Computed values

Compound; System; Functional; Remark; O Bader charge (ground state) [e]; Bader charge of O with the core hole (hole charge included) [e]
fluorinated anatase TiO2(001), with 4.7 terminal F per nm²; "surface O atom (bonded to 3 Ti; 3.4 Å below the surface's top heavy atom; one of 6 alike)"; r2SCAN on r2SCAN+rVV10 geometries; the real surface's full reconstruction is left out; -1.19; -0.77